Relaxed structures from a DFT study of Ag at the Σ5 (001) twist grain boundary in fcc Ir

They can include metastable forms and reference structures, such as a clean host or a free molecule. Learned potentials proposed many of the starting structures, and made any amorphous part.

A periodic cell (AgIr139), relaxed in r2SCAN with the first 20 atoms held:
140
Lattice="6.0794 6.0794 0 -6.0794 6.0794 0 -1.2228 -2.4329 27.4378" pbc="T T T"
Ir -0.001 0.001 0.864
Ir -0.001 6.08 0.864
Ir -1.23 2.445 1.172
Ir 1.23 3.635 1.172
Ir -2.444 4.85 1.172
Ir 3.635 4.849 1.172
Ir -3.634 7.31 1.171
Ir 2.445 7.31 1.171
Ir -1.23 8.524 1.172
Ir 1.23 9.714 1.172
Ir -1.815 -0.624 26.271
Ir -0.621 1.839 26.271
Ir -3.026 3.052 26.274
Ir 3.053 3.052 26.274
Ir -5.492 4.243 26.271
Ir 0.587 4.243 26.271
Ir -1.815 5.455 26.271
Ir -0.621 7.919 26.271
Ir -4.259 6.686 26.572
Ir 1.82 6.686 26.572
Ir 0.607 1.811 2.999
Ir -3.039 3.04 3.038
Ir 3.04 3.04 3.038
Ir -0.604 4.269 3
Ir -4.267 5.473 3.001
Ir 1.814 5.473 3
Ir -1.811 6.686 3
Ir 4.27 6.685 3.001
Ir 0.606 7.889 2.999
Ir -0.604 10.347 2.999
Ir 0.002 0.001 4.937
Ir -1.203 2.434 4.937
Ir 1.206 3.645 4.937
Ir -2.433 4.875 4.937
Ir 3.646 4.875 4.936
Ir 0.002 6.08 4.937
Ir -3.642 7.284 4.936
Ir 2.436 7.285 4.937
Ir -1.203 8.515 4.937
Ir 1.206 9.725 4.937
Ir 0.626 1.822 6.858
Ir -3.038 3.04 6.855
Ir 3.042 3.04 6.859
Ir -0.619 4.259 6.856
Ir -4.258 5.458 6.856
Ir 1.823 5.457 6.859
Ir -1.819 6.702 6.858
Ir 4.261 6.7 6.856
Ir 0.623 7.9 6.856
Ir -0.622 10.337 6.859
Ir 0.002 0 8.773
Ir -1.206 2.431 8.778
Ir 1.208 3.643 8.78
Ir -2.429 4.871 8.779
Ir 3.646 4.874 8.78
Ir 0.002 6.08 8.773
Ir -3.642 7.285 8.78
Ir 2.433 7.287 8.778
Ir -1.203 8.515 8.78
Ir 1.21 9.728 8.778
Ir -1.813 0.611 10.708
Ir 0.604 1.809 10.719
Ir -3.037 3.039 10.678
Ir 3.042 3.039 10.698
Ir -0.609 4.266 10.71
Ir -4.263 5.468 10.708
Ir 1.811 5.478 10.717
Ir -1.807 6.682 10.717
Ir 0.614 7.894 10.711
Ir -0.599 10.35 10.719
Ir 1.207 3.652 12.524
Ir 3.651 4.875 12.524
Ir -3.646 7.283 12.525
Ir -1.2 8.508 12.525
Ir -1.228 2.443 12.552
Ir -4.843 3.638 12.552
Ir -2.442 4.845 12.552
Ir 2.45 7.312 12.554
Ir 0.005 -0.002 12.853
Ir 0.005 6.078 12.856
Ir -3.046 3.04 14.591
Ag 3.035 3.04 14.569
Ir -0.597 1.816 14.901
Ir -5.498 4.263 14.899
Ir 0.544 4.275 14.869
Ir -1.821 5.49 14.898
Ir 4.271 5.529 14.868
Ir -4.283 6.631 14.868
Ir 1.809 6.67 14.897
Ir -0.559 7.883 14.873
Ir -2.434 1.224 16.729
Ir 1.212 2.424 16.737
Ir -1.233 3.651 16.724
Ir -3.659 4.854 16.73
Ir 2.419 4.866 16.739
Ir -2.433 7.292 16.739
Ir 1.224 8.507 16.727
Ir -1.221 9.734 16.735
Ir -0.005 0.002 16.764
Ir -0.004 6.081 16.765
Ir 3.033 3.039 18.649
Ir -1.844 -0.608 18.66
Ir -0.615 1.829 18.665
Ir -3.046 3.039 18.668
Ir -5.474 4.249 18.665
Ir 0.604 4.242 18.66
Ir -1.837 5.469 18.664
Ir -4.247 6.687 18.667
Ir 1.825 6.69 18.671
Ir -0.614 7.915 18.66
Ir -0.004 -0.008 20.592
Ir -2.427 1.226 20.583
Ir -4.873 2.418 20.584
Ir 1.203 2.424 20.584
Ir -1.223 3.66 20.577
Ir -3.657 4.862 20.583
Ir 2.428 4.864 20.584
Ir -0.004 6.071 20.591
Ir -2.432 7.303 20.584
Ir -1.221 9.733 20.576
Ir -1.826 -0.598 22.506
Ir -0.615 1.814 22.506
Ir -3.055 3.043 22.501
Ir 3.024 3.043 22.498
Ir -5.465 4.252 22.506
Ir 0.615 4.252 22.506
Ir -1.826 5.483 22.506
Ir -4.259 6.687 22.511
Ir 1.82 6.687 22.511
Ir -0.615 7.893 22.506
Ir 0.008 0.001 24.449
Ir -2.449 1.215 24.444
Ir -4.864 2.422 24.442
Ir 1.214 2.424 24.441
Ir -1.222 3.646 24.401
Ir -3.652 4.872 24.441
Ir 2.43 4.873 24.44
Ir 0.008 6.08 24.449
Ir -2.451 7.295 24.444
Ir -1.221 9.724 24.401

A periodic cell (AgIr139), relaxed in r2SCAN with the first 20 atoms held:
140
Lattice="6.0794 6.0794 0 -6.0794 6.0794 0 -1.2228 -2.4329 27.4378" pbc="T T T"
Ir -0.001 0.001 0.864
Ir -0.001 6.08 0.864
Ir -1.23 2.445 1.172
Ir 1.23 3.635 1.172
Ir -2.444 4.85 1.172
Ir 3.635 4.849 1.172
Ir -3.634 7.31 1.171
Ir 2.445 7.31 1.171
Ir -1.23 8.524 1.172
Ir 1.23 9.714 1.172
Ir -1.815 -0.624 26.271
Ir -0.621 1.839 26.271
Ir -3.026 3.052 26.274
Ir 3.053 3.052 26.274
Ir -5.492 4.243 26.271
Ir 0.587 4.243 26.271
Ir -1.815 5.455 26.271
Ir -0.621 7.919 26.271
Ir -4.259 6.686 26.572
Ir 1.82 6.686 26.572
Ir 0.605 1.811 3
Ir -3.039 3.04 3.037
Ir 3.041 3.04 3.037
Ir -0.605 4.27 2.999
Ir -4.266 5.475 3.001
Ir 1.812 5.473 3.001
Ir -1.809 6.686 3
Ir 4.269 6.684 3.001
Ir 0.607 7.889 2.999
Ir -0.603 10.347 3.001
Ir 0.002 0 4.939
Ir -1.203 2.435 4.937
Ir 1.206 3.644 4.936
Ir -2.434 4.876 4.936
Ir 3.646 4.875 4.937
Ir 0.001 6.08 4.937
Ir -3.644 7.285 4.937
Ir 2.437 7.285 4.936
Ir -1.204 8.515 4.936
Ir 1.206 9.725 4.937
Ir 0.623 1.823 6.858
Ir -3.038 3.04 6.858
Ir 3.041 3.04 6.859
Ir -0.626 4.26 6.859
Ir -4.256 5.458 6.858
Ir 1.821 5.453 6.859
Ir -1.818 6.706 6.858
Ir 4.259 6.701 6.857
Ir 0.629 7.899 6.858
Ir -0.62 10.336 6.859
Ir 0.002 0 8.786
Ir -1.199 2.432 8.781
Ir 1.209 3.651 8.777
Ir -2.428 4.872 8.777
Ir 3.649 4.879 8.781
Ir 0.002 6.08 8.766
Ir -3.647 7.28 8.781
Ir 2.431 7.287 8.777
Ir -1.206 8.508 8.777
Ir 1.203 9.727 8.781
Ir -1.823 0.613 10.703
Ir 0.615 1.824 10.704
Ir -3.037 3.04 10.679
Ir 3.042 3.039 10.68
Ir -0.608 4.269 10.714
Ir -4.254 5.467 10.703
Ir 1.813 5.469 10.712
Ir -1.81 6.691 10.712
Ir 0.612 7.892 10.713
Ir -0.611 10.336 10.703
Ir 1.225 3.63 12.542
Ir -2.451 4.856 12.542
Ir 2.456 7.303 12.543
Ir -1.218 8.531 12.542
Ir -1.232 2.491 12.571
Ir -4.842 3.59 12.57
Ir 3.59 4.843 12.57
Ir -3.584 7.315 12.574
Ag 0.001 0 12.874
Ir 0.005 6.078 12.852
Ir -3.047 3.04 14.588
Ir 3.034 3.04 14.589
Ir -0.62 1.835 14.918
Ir -5.475 4.243 14.917
Ir 0.59 4.272 14.89
Ir -1.811 5.484 14.886
Ir 4.239 5.469 14.915
Ir -4.251 6.692 14.914
Ir 1.798 6.677 14.885
Ir -0.606 7.885 14.892
Ir -0.005 0.001 16.744
Ir -2.445 1.226 16.725
Ir 1.225 2.436 16.723
Ir -1.231 3.653 16.727
Ir -3.651 4.852 16.725
Ir 2.419 4.857 16.734
Ir -2.436 7.301 16.733
Ir 1.221 8.505 16.73
Ir -1.237 9.722 16.719
Ir -0.005 6.081 16.765
Ir -1.84 -0.604 18.661
Ir -0.61 1.833 18.66
Ir -3.047 3.039 18.661
Ir 3.033 3.039 18.661
Ir -5.481 4.246 18.66
Ir 0.603 4.249 18.663
Ir -1.837 5.471 18.663
Ir -4.252 6.683 18.668
Ir 1.825 6.688 18.67
Ir -0.615 7.91 18.663
Ir -0.004 -0.008 20.59
Ir -2.431 1.224 20.583
Ir -4.874 2.425 20.587
Ir 1.203 2.422 20.583
Ir -1.223 3.653 20.579
Ir -3.653 4.864 20.583
Ir 2.428 4.863 20.586
Ir -0.004 6.072 20.594
Ir -2.433 7.305 20.585
Ir -1.222 9.735 20.576
Ir -1.826 -0.597 22.506
Ir -0.614 1.814 22.506
Ir -3.055 3.043 22.501
Ir 3.024 3.043 22.501
Ir -5.466 4.252 22.505
Ir 0.615 4.252 22.505
Ir -1.826 5.481 22.506
Ir -4.259 6.687 22.511
Ir 1.82 6.688 22.51
Ir -0.616 7.893 22.505
Ir 0.008 0.001 24.447
Ir -2.45 1.214 24.444
Ir -4.865 2.423 24.441
Ir 1.214 2.423 24.442
Ir -1.222 3.646 24.4
Ir -3.651 4.874 24.441
Ir 2.428 4.872 24.44
Ir 0.008 6.081 24.447
Ir -2.45 7.295 24.444
Ir -1.221 9.726 24.401

A periodic cell (AgIr139), relaxed in r2SCAN with the first 20 atoms held:
140
Lattice="6.0794 6.0794 0 -6.0794 6.0794 0 -1.2228 -2.4329 27.4378" pbc="T T T"
Ir -0.001 0.001 0.864
Ir -0.001 6.08 0.864
Ir -1.23 2.445 1.172
Ir 1.23 3.635 1.172
Ir -2.444 4.85 1.172
Ir 3.635 4.849 1.172
Ir -3.634 7.31 1.171
Ir 2.445 7.31 1.171
Ir -1.23 8.524 1.172
Ir 1.23 9.714 1.172
Ir -1.815 -0.624 26.271
Ir -0.621 1.839 26.271
Ir -3.026 3.052 26.274
Ir 3.053 3.052 26.274
Ir -5.492 4.243 26.271
Ir 0.587 4.243 26.271
Ir -1.815 5.455 26.271
Ir -0.621 7.919 26.271
Ir -4.259 6.686 26.572
Ir 1.82 6.686 26.572
Ir 0.605 1.815 3
Ir -3.039 3.045 3.039
Ir 3.04 3.042 3.039
Ir -0.604 4.272 3.001
Ir -4.267 5.477 2.996
Ir 1.812 5.478 2.995
Ir -1.808 6.69 3.001
Ir 4.268 6.691 3.002
Ir 0.607 7.896 3.001
Ir -0.606 10.353 3
Ir 0.002 0.008 4.936
Ir -1.204 2.442 4.936
Ir 1.206 3.654 4.935
Ir -2.435 4.884 4.934
Ir 3.646 4.885 4.937
Ir 0.001 6.087 4.939
Ir -3.644 7.293 4.936
Ir 2.435 7.291 4.937
Ir -1.204 8.523 4.936
Ir 1.205 9.732 4.938
Ir 0.621 1.826 6.861
Ir -3.037 3.061 6.864
Ir 3.04 3.052 6.856
Ir -0.611 4.268 6.86
Ir -4.257 5.47 6.853
Ir 1.823 5.468 6.855
Ir -1.819 6.713 6.855
Ir 4.251 6.716 6.86
Ir 0.625 7.912 6.856
Ir -0.622 10.351 6.856
Ir 0.003 0.023 8.775
Ir -1.198 2.447 8.771
Ir 1.207 3.663 8.781
Ir -2.432 4.882 8.769
Ir 3.649 4.886 8.784
Ir -0.002 6.1 8.779
Ir -3.637 7.302 8.779
Ir 2.435 7.297 8.783
Ir -1.203 8.529 8.794
Ir 1.2 9.74 8.779
Ir -1.82 0.625 10.717
Ir 0.607 1.823 10.717
Ir -3.025 3.065 10.668
Ir 3.029 3.06 10.66
Ir -0.597 4.288 10.723
Ir -4.262 5.49 10.713
Ir 1.799 5.49 10.725
Ir -1.819 6.681 10.695
Ir 0.624 7.917 10.689
Ir -0.598 10.398 10.69
Ir -2.432 4.876 12.541
Ir -3.672 7.318 12.547
Ir 2.433 7.348 12.541
Ir -1.228 2.459 12.552
Ir 1.25 3.637 12.551
Ir -4.794 3.674 12.551
Ir 3.6 4.916 12.553
Ag -1.216 8.58 12.633
Ir -0.004 -0.004 12.849
Ir 0.022 6.034 12.842
Ir -3.036 3.021 14.6
Ir 3.009 3.021 14.653
Ir -0.608 1.787 14.889
Ir -5.495 4.231 14.885
Ir 0.58 4.252 14.899
Ir -1.808 5.481 14.887
Ir 4.273 5.455 14.885
Ir -4.281 6.66 14.884
Ir 1.796 6.652 14.875
Ir -0.578 7.834 14.978
Ir -2.436 1.205 16.721
Ir 1.219 2.412 16.723
Ir -1.238 3.627 16.717
Ir -3.653 4.837 16.72
Ir 2.428 4.84 16.726
Ir -2.45 7.282 16.73
Ir 1.235 8.495 16.73
Ir -1.24 9.709 16.717
Ir -0.003 -0.023 16.758
Ir 0.003 6.047 16.783
Ir -1.84 -0.618 18.662
Ir -0.609 1.818 18.658
Ir -3.045 3.023 18.657
Ir 3.031 3.023 18.66
Ir -5.478 4.229 18.66
Ir 0.602 4.228 18.666
Ir -1.843 5.457 18.665
Ir -4.255 6.667 18.671
Ir 1.833 6.669 18.671
Ir -0.612 7.897 18.663
Ir -0.005 -0.02 20.591
Ir -2.432 1.215 20.585
Ir -4.876 2.413 20.585
Ir 1.205 2.408 20.586
Ir -1.218 3.642 20.58
Ir -3.652 4.851 20.584
Ir 2.427 4.851 20.586
Ir -0.004 6.061 20.591
Ir -2.431 7.292 20.583
Ir -1.222 9.724 20.576
Ir -1.827 -0.605 22.505
Ir -0.614 1.806 22.507
Ir -3.055 3.035 22.499
Ir 3.025 3.034 22.5
Ir -5.465 4.244 22.506
Ir 0.615 4.244 22.506
Ir -1.826 5.474 22.506
Ir -4.259 6.679 22.512
Ir 1.82 6.68 22.511
Ir -0.616 7.886 22.506
Ir 0.007 -0.003 24.446
Ir -2.45 1.211 24.444
Ir -4.865 2.419 24.442
Ir 1.215 2.418 24.443
Ir -1.221 3.642 24.401
Ir -3.651 4.869 24.44
Ir 2.428 4.869 24.441
Ir 0.007 6.077 24.446
Ir -2.449 7.291 24.444
Ir -1.222 9.721 24.401

A periodic cell (AgIr139), relaxed in r2SCAN with the first 20 atoms held:
140
Lattice="6.0794 6.0794 0 -6.0794 6.0794 0 -1.2228 -2.4329 27.4378" pbc="T T T"
Ir -0.001 0.001 0.864
Ir -0.001 6.08 0.864
Ir -1.23 2.445 1.172
Ir 1.23 3.635 1.172
Ir -2.444 4.85 1.172
Ir 3.635 4.849 1.172
Ir -3.634 7.31 1.171
Ir 2.445 7.31 1.171
Ir -1.23 8.524 1.172
Ir 1.23 9.714 1.172
Ir -1.815 -0.624 26.271
Ir -0.621 1.839 26.271
Ir -3.026 3.052 26.274
Ir 3.053 3.052 26.274
Ir -5.492 4.243 26.271
Ir 0.587 4.243 26.271
Ir -1.815 5.455 26.271
Ir -0.621 7.919 26.271
Ir -4.259 6.686 26.572
Ir 1.82 6.686 26.572
Ir 0.603 1.809 2.993
Ir -3.043 3.04 3.039
Ir 3.037 3.039 3.039
Ir -0.609 4.267 3
Ir -4.27 5.473 3.002
Ir 1.808 5.472 3.001
Ir -1.815 6.685 3.001
Ir 4.262 6.687 3.002
Ir 0.602 7.889 2.995
Ir -0.608 10.35 3
Ir -0.007 0 4.939
Ir -1.209 2.433 4.937
Ir 1.196 3.645 4.938
Ir -2.441 4.874 4.936
Ir 3.638 4.875 4.936
Ir -0.006 6.08 4.937
Ir -3.653 7.284 4.934
Ir 2.429 7.284 4.937
Ir -1.212 8.514 4.937
Ir 1.197 9.723 4.935
Ir 0.614 1.821 6.855
Ir -3.059 3.041 6.864
Ir 3.029 3.038 6.856
Ir -0.635 4.249 6.861
Ir -4.266 5.466 6.859
Ir 1.809 5.456 6.856
Ir -1.824 6.698 6.86
Ir 4.249 6.702 6.857
Ir 0.613 7.9 6.852
Ir -0.633 10.338 6.856
Ir -0.019 -0.004 8.779
Ir -1.215 2.433 8.783
Ir 1.196 3.648 8.784
Ir -2.446 4.879 8.771
Ir 3.632 4.874 8.793
Ir -0.022 6.081 8.775
Ir -3.662 7.283 8.781
Ir 2.42 7.277 8.779
Ir -1.221 8.519 8.779
Ir 1.2 9.725 8.769
Ir -1.835 0.62 10.689
Ir 0.592 1.797 10.727
Ir 3.021 3.025 10.66
Ir -3.062 3.051 10.668
Ir -0.622 4.258 10.719
Ir -4.286 5.48 10.721
Ir 1.763 5.478 10.687
Ir -1.821 6.685 10.716
Ir 0.592 7.895 10.714
Ir -0.599 10.337 10.695
Ir -1.264 2.427 12.54
Ir -4.873 3.646 12.542
Ir -1.234 8.482 12.546
Ir 1.164 3.599 12.554
Ir -2.458 4.846 12.552
Ag 3.58 4.856 12.632
Ir -3.632 7.326 12.552
Ir 2.412 7.36 12.551
Ir 0.047 0.017 12.842
Ir 0.008 6.069 12.85
Ir -3.027 3.049 14.6
Ir 3.053 3.015 14.656
Ir -0.581 1.804 14.883
Ir -5.488 4.275 14.888
Ir 0.619 4.276 14.888
Ir -1.792 5.481 14.884
Ir -4.26 6.667 14.895
Ir 1.84 6.67 14.88
Ir -0.589 7.884 14.889
Ir 4.319 5.51 14.974
Ir -2.425 1.236 16.73
Ir 1.24 2.434 16.724
Ir -1.215 3.65 16.716
Ir -3.636 4.849 16.722
Ir 2.442 4.848 16.723
Ir -2.419 7.298 16.725
Ir 1.241 8.513 16.717
Ir -1.211 9.717 16.724
Ir 0.028 0.009 16.783
Ir 0.021 6.082 16.759
Ir -1.825 -0.605 18.664
Ir -0.596 1.838 18.663
Ir -3.029 3.041 18.657
Ir 3.05 3.037 18.66
Ir -5.46 4.243 18.664
Ir 0.614 4.246 18.661
Ir -1.826 5.476 18.658
Ir -4.233 6.685 18.672
Ir 1.844 6.686 18.667
Ir -0.594 7.909 18.664
Ir 0.007 -0.008 20.59
Ir -2.421 1.224 20.584
Ir -4.863 2.423 20.585
Ir 1.217 2.423 20.585
Ir -1.212 3.654 20.578
Ir -3.639 4.867 20.587
Ir 2.438 4.863 20.584
Ir 0.008 6.07 20.591
Ir -2.416 7.305 20.586
Ir -1.21 9.734 20.576
Ir -1.818 -0.598 22.505
Ir -0.607 1.814 22.507
Ir -3.047 3.043 22.499
Ir 3.032 3.043 22.499
Ir -5.456 4.252 22.506
Ir 0.622 4.251 22.506
Ir -1.818 5.482 22.507
Ir -4.251 6.688 22.511
Ir 1.828 6.687 22.511
Ir -0.606 7.894 22.507
Ir 0.012 0.001 24.446
Ir -2.446 1.215 24.444
Ir -4.861 2.422 24.442
Ir 1.219 2.422 24.442
Ir -1.218 3.645 24.401
Ir -3.647 4.873 24.441
Ir 2.432 4.873 24.441
Ir 0.012 6.08 24.447
Ir -2.445 7.295 24.444
Ir -1.218 9.725 24.401

A periodic cell (AgIr139), relaxed in r2SCAN with the first 20 atoms held:
140
Lattice="6.0794 6.0794 0 -6.0794 6.0794 0 -1.2228 -2.4329 27.4378" pbc="T T T"
Ir -0.001 0.001 0.864
Ir -0.001 6.08 0.864
Ir -1.23 2.445 1.172
Ir 1.23 3.635 1.172
Ir -2.444 4.85 1.172
Ir 3.635 4.849 1.172
Ir -3.634 7.31 1.171
Ir 2.445 7.31 1.171
Ir -1.23 8.524 1.172
Ir 1.23 9.714 1.172
Ir -1.815 -0.624 26.271
Ir -0.621 1.839 26.271
Ir -3.026 3.052 26.274
Ir 3.053 3.052 26.274
Ir -5.492 4.243 26.271
Ir 0.587 4.243 26.271
Ir -1.815 5.455 26.271
Ir -0.621 7.919 26.271
Ir -4.259 6.686 26.572
Ir 1.82 6.686 26.572
Ir 0.607 1.806 2.999
Ir -3.039 3.037 3.039
Ir 3.041 3.036 3.038
Ir -0.604 4.265 3
Ir -4.266 5.47 3
Ir 1.813 5.469 3
Ir -1.809 6.682 3
Ir 4.27 6.682 3
Ir 0.607 7.886 2.999
Ir -0.604 10.344 3
Ir 0.002 -0.007 4.939
Ir -1.202 2.426 4.937
Ir 1.206 3.637 4.935
Ir -2.433 4.868 4.937
Ir 3.647 4.867 4.936
Ir 0.001 6.072 4.939
Ir -3.642 7.277 4.936
Ir 2.436 7.277 4.936
Ir -1.202 8.506 4.937
Ir 1.206 9.717 4.936
Ir 0.625 1.81 6.857
Ir -3.037 3.029 6.859
Ir 3.044 3.028 6.858
Ir -0.62 4.247 6.858
Ir -4.255 5.448 6.858
Ir 1.823 5.443 6.856
Ir -1.819 6.691 6.857
Ir 4.257 6.689 6.854
Ir 0.626 7.889 6.856
Ir -0.619 10.328 6.857
Ir 0.002 -0.016 8.777
Ir -1.199 2.416 8.777
Ir 1.212 3.628 8.777
Ir -2.431 4.86 8.777
Ir 3.647 4.86 8.783
Ir 0.006 6.064 8.774
Ir -3.643 7.269 8.781
Ir 2.436 7.267 8.775
Ir -1.202 8.501 8.779
Ir 1.203 9.71 8.777
Ir -1.804 0.588 10.719
Ir 0.607 1.795 10.723
Ir -3.044 3.005 10.66
Ir 3.043 3.014 10.685
Ir -0.592 4.248 10.713
Ir -4.278 5.46 10.711
Ir 1.821 5.454 10.716
Ir -1.802 6.669 10.72
Ir 0.607 7.876 10.717
Ir -0.606 10.33 10.722
Ir -2.466 4.794 12.463
Ir 2.46 7.292 12.544
Ir -1.23 2.443 12.553
Ir -4.841 3.614 12.561
Ir 1.239 3.621 12.553
Ir 3.64 4.827 12.555
Ir -3.624 7.271 12.559
Ir -1.231 8.494 12.553
Ir -0.004 -0.021 12.843
Ir 0.03 6.058 12.79
Ir -3.064 2.996 14.603
Ir 3.042 3.039 14.594
Ag -1.828 5.543 14.808
Ir -0.616 1.834 14.902
Ir -5.474 4.306 14.9
Ir 0.627 4.276 14.894
Ir 4.266 5.498 14.888
Ir -4.331 6.714 14.887
Ir 1.783 6.678 14.885
Ir -0.57 7.956 14.891
Ir -2.448 1.243 16.72
Ir 1.218 2.447 16.729
Ir -1.226 3.642 16.742
Ir 2.423 4.865 16.726
Ir 1.237 8.527 16.715
Ir -1.226 9.745 16.72
Ir -0.018 0.026 16.775
Ir -3.67 4.877 16.753
Ir 0.007 6.102 16.782
Ir -2.446 7.354 16.755
Ir -1.841 5.49 18.647
Ir -1.846 -0.593 18.67
Ir -0.613 1.839 18.672
Ir -3.044 3.058 18.655
Ir 3.029 3.063 18.66
Ir -5.479 4.258 18.659
Ir 0.593 4.263 18.664
Ir -4.245 6.698 18.67
Ir 1.827 6.702 18.667
Ir -0.614 7.923 18.657
Ir -0.006 0.013 20.585
Ir -2.442 1.234 20.583
Ir -4.877 2.432 20.587
Ir 1.204 2.435 20.59
Ir -1.224 3.665 20.578
Ir -3.653 4.874 20.585
Ir 2.429 4.868 20.581
Ir -0.004 6.083 20.593
Ir -2.431 7.317 20.586
Ir -1.214 9.747 20.574
Ir -1.827 -0.591 22.506
Ir -0.615 1.822 22.507
Ir 3.022 3.05 22.502
Ir -3.055 3.05 22.5
Ir -5.465 4.259 22.505
Ir 0.615 4.26 22.507
Ir -1.826 5.489 22.507
Ir -4.26 6.694 22.51
Ir 1.819 6.696 22.513
Ir -0.616 7.902 22.505
Ir 0.008 0.005 24.446
Ir -2.45 1.217 24.443
Ir -4.865 2.426 24.447
Ir 1.215 2.426 24.446
Ir -1.224 3.648 24.401
Ir -3.652 4.879 24.44
Ir 2.429 4.878 24.441
Ir 0.008 6.083 24.446
Ir -2.447 7.299 24.442
Ir -1.22 9.73 24.401

A periodic cell (AgIr139), relaxed in r2SCAN with the first 20 atoms held:
140
Lattice="6.0794 6.0794 0 -6.0794 6.0794 0 -1.2228 -2.4329 27.4378" pbc="T T T"
Ir -0.001 0.001 0.864
Ir -0.001 6.08 0.864
Ir -1.23 2.445 1.172
Ir 1.23 3.635 1.172
Ir -2.444 4.85 1.172
Ir 3.635 4.849 1.172
Ir -3.634 7.31 1.171
Ir 2.445 7.31 1.171
Ir -1.23 8.524 1.172
Ir 1.23 9.714 1.172
Ir -1.815 -0.624 26.271
Ir -0.621 1.839 26.271
Ir -3.026 3.052 26.274
Ir 3.053 3.052 26.274
Ir -5.492 4.243 26.271
Ir 0.587 4.243 26.271
Ir -1.815 5.455 26.271
Ir -0.621 7.919 26.271
Ir -4.259 6.686 26.572
Ir 1.82 6.686 26.572
Ir 0.608 1.805 3
Ir -3.039 3.036 3.039
Ir 3.041 3.037 3.039
Ir -0.605 4.262 3.001
Ir -4.265 5.469 3.002
Ir 1.81 5.47 3.001
Ir -1.809 6.681 2.995
Ir 4.27 6.681 2.996
Ir 0.606 7.886 3
Ir -0.603 10.343 3
Ir 0 -0.007 4.936
Ir -1.202 2.428 4.938
Ir 1.206 3.637 4.936
Ir -2.432 4.868 4.937
Ir 3.647 4.867 4.936
Ir 0.002 6.072 4.939
Ir -3.643 7.275 4.937
Ir 2.438 7.276 4.934
Ir -1.203 8.505 4.936
Ir 1.206 9.717 4.936
Ir 0.626 1.808 6.856
Ir -3.039 3.019 6.864
Ir 3.042 3.028 6.856
Ir -0.622 4.247 6.857
Ir -4.248 5.443 6.86
Ir 1.822 5.446 6.856
Ir -1.82 6.691 6.854
Ir 4.26 6.69 6.853
Ir 0.614 7.892 6.859
Ir -0.618 10.333 6.862
Ir 0 -0.023 8.775
Ir -1.196 2.419 8.779
Ir 1.208 3.63 8.794
Ir -2.432 4.862 8.783
Ir 3.641 4.857 8.778
Ir 0.006 6.059 8.78
Ir -3.646 7.273 8.784
Ir 2.435 7.277 8.769
Ir -1.203 8.495 8.781
Ir 1.203 9.712 8.771
Ir -1.814 0.59 10.713
Ir 0.603 1.762 10.689
Ir -3.049 3.013 10.669
Ir 3.055 3.018 10.662
Ir -0.619 4.243 10.69
Ir -4.256 5.455 10.716
Ir 1.823 5.478 10.695
Ir -1.795 6.669 10.725
Ir 0.601 7.871 10.723
Ir -0.602 10.337 10.716
Ir -2.428 4.811 12.54
Ir 3.679 4.841 12.545
Ir 2.439 7.282 12.543
Ir -1.277 2.407 12.551
Ir -4.844 3.623 12.551
Ag 1.224 3.58 12.633
Ir -3.594 7.243 12.555
Ir -1.241 8.523 12.551
Ir 0.013 0 12.85
Ir -0.014 6.122 12.842
Ir -3.054 3.059 14.6
Ir 3.06 3.059 14.657
Ir -0.599 1.847 14.887
Ir -5.486 4.29 14.887
Ir -1.809 5.509 14.876
Ir 4.269 5.5 14.886
Ir -4.284 6.705 14.882
Ir 1.796 6.679 14.885
Ir -0.595 7.906 14.902
Ir 0.564 4.325 14.975
Ir -2.441 1.242 16.719
Ir 1.231 2.449 16.719
Ir -1.246 3.661 16.726
Ir -3.658 4.873 16.721
Ir 2.435 4.875 16.73
Ir -2.442 7.318 16.726
Ir 1.229 8.53 16.72
Ir -1.228 9.746 16.72
Ir -0.005 0.026 16.758
Ir -0.012 6.113 16.784
Ir -1.837 -0.588 18.664
Ir -0.611 1.849 18.66
Ir -3.047 3.055 18.657
Ir 3.036 3.055 18.66
Ir -5.48 4.259 18.658
Ir 0.602 4.26 18.664
Ir -1.845 5.489 18.664
Ir -4.251 6.697 18.669
Ir 1.831 6.701 18.672
Ir -0.611 7.93 18.665
Ir -0.002 0.004 20.59
Ir -2.431 1.237 20.584
Ir -4.878 2.435 20.587
Ir 1.205 2.433 20.584
Ir -1.221 3.665 20.577
Ir -3.652 4.874 20.585
Ir 2.428 4.875 20.584
Ir -0.003 6.082 20.591
Ir -2.43 7.316 20.585
Ir -1.222 9.749 20.579
Ir -1.827 -0.589 22.507
Ir -0.614 1.822 22.507
Ir -3.055 3.05 22.499
Ir 3.024 3.051 22.5
Ir -5.465 4.26 22.506
Ir 0.615 4.26 22.505
Ir -1.826 5.489 22.506
Ir -4.259 6.695 22.51
Ir 1.82 6.696 22.51
Ir -0.615 7.901 22.506
Ir 0.008 0.005 24.446
Ir -2.449 1.219 24.444
Ir -4.865 2.427 24.441
Ir 1.215 2.426 24.442
Ir -1.221 3.648 24.401
Ir -3.651 4.877 24.441
Ir 2.428 4.877 24.441
Ir 0.008 6.084 24.446
Ir -2.449 7.299 24.444
Ir -1.222 9.729 24.402
